Calculated properties

an isolated system of one neutral boron atom and one neutral nitrogen atom (lowest electronic state found, classical scattering, repulsive part of the potential, vs. center-of-mass energy) was studied in scalar-relativistic Hartree-Fock (remark: not checked against measurements), where its elastic momentum-transfer cross section Qm at 100 eV equals 1.14 Å², its elastic momentum-transfer cross section Qm at 300 eV equals 0.507 Å², its elastic momentum-transfer cross section Qm at 1000 eV equals 0.176 Å² and its elastic momentum-transfer cross section Qm at 3000 eV equals 0.0552 Å².

an isolated system of one neutral silver atom and one neutral cesium atom (lowest electronic state found, classical scattering, repulsive part of the potential, vs. center-of-mass energy) was studied in scalar-relativistic PBE0 (remark: not checked against measurements), where its elastic momentum-transfer cross section Qm at 100 eV equals 5.47 Å², its elastic momentum-transfer cross section Qm at 300 eV equals 3.58 Å², its elastic momentum-transfer cross section Qm at 1000 eV equals 2.06 Å² and its elastic momentum-transfer cross section Qm at 3000 eV equals 1.11 Å².

an isolated system of one neutral carbon atom and one neutral tin atom (lowest electronic state found, classical scattering, repulsive part of the potential, vs. center-of-mass energy) was studied in scalar-relativistic r2SCAN (remark: not checked against measurements), where its elastic momentum-transfer cross section Qm at 100 eV equals 2.72 Å², its elastic momentum-transfer cross section Qm at 300 eV equals 1.56 Å², its elastic momentum-transfer cross section Qm at 1000 eV equals 0.759 Å² and its elastic momentum-transfer cross section Qm at 3000 eV equals 0.330 Å².

an isolated system of one neutral fluorine atom and one neutral calcium atom (lowest electronic state found, classical scattering, repulsive part of the potential, vs. center-of-mass energy) was studied in scalar-relativistic CCSD(T) (remark: not checked against measurements), where its elastic momentum-transfer cross section Qm at 100 eV equals 2.23 Å², its elastic momentum-transfer cross section Qm at 300 eV equals 1.28 Å², its elastic momentum-transfer cross section Qm at 1000 eV equals 0.607 Å² and its elastic momentum-transfer cross section Qm at 3000 eV equals 0.244 Å².

an isolated system of one neutral beryllium atom and one neutral chlorine atom (lowest electronic state found, classical scattering, repulsive part of the potential, vs. center-of-mass energy) was studied in scalar-relativistic CCSD(T) (remark: not checked against measurements), where its elastic momentum-transfer cross section Qm at 100 eV equals 1.82 Å², its elastic momentum-transfer cross section Qm at 300 eV equals 0.840 Å², its elastic momentum-transfer cross section Qm at 1000 eV equals 0.326 Å² and its elastic momentum-transfer cross section Qm at 3000 eV equals 0.111 Å².

Within scalar-relativistic CCSD(T), an isolated pair of neutral Sn and La atoms (lowest electronic state found, classical scattering by the repulsive part of the potential, by centre-of-mass energy) (remark: not checked against measurements; less sure, as one determinant describes the pair poorly) is found to have an elastic momentum-transfer cross section Qm at 100 eV of 6.13 Å², an elastic momentum-transfer cross section Qm at 300 eV of 3.80 Å², an elastic momentum-transfer cross section Qm at 1000 eV of 2.12 Å² and an elastic momentum-transfer cross section Qm at 3000 eV of 1.13 Å².

Within scalar-relativistic MP2, an isolated system of one neutral vanadium atom and one neutral lead atom (lowest electronic state found, classical scattering, repulsive part of the potential, vs. center-of-mass energy) (remark: not checked against measurements; less sure, as one determinant describes the pair poorly) is found to have an elastic momentum-transfer cross section Qm at 100 eV of 4.92 Å², an elastic momentum-transfer cross section Qm at 300 eV of 3.01 Å², an elastic momentum-transfer cross section Qm at 1000 eV of 1.64 Å² and an elastic momentum-transfer cross section Qm at 3000 eV of 0.882 Å².

an isolated system of one neutral potassium atom and one neutral chromium atom (lowest electronic state found, classical scattering, repulsive part of the potential, vs. center-of-mass energy) was studied in scalar-relativistic MP2 (remark: not checked against measurements; less sure, as one determinant describes the pair poorly), where its elastic momentum-transfer cross section Qm at 100 eV equals 3.25 Å², its elastic momentum-transfer cross section Qm at 300 eV equals 1.86 Å², its elastic momentum-transfer cross section Qm at 1000 eV equals 0.958 Å² and its elastic momentum-transfer cross section Qm at 3000 eV equals 0.447 Å².